At the r2SCAN on r2SCAN+rVV10 geometries level, a surface Zr atom (bonded to 6 O; 1.4 Å below the adsorbate-free surface's top heavy atom) beside intact adsorbed NH3 on OH-terminated m-ZrO2(-111) (4.5 bridging OH nm⁻²) (adsorption density 0.75 nm⁻²) (remark: a bond of the surface opens) shows a Bader charge of Zr (ground state) of 2.64 e and a Bader charge of Zr (with the core hole, counting its charge) of 2.68 e.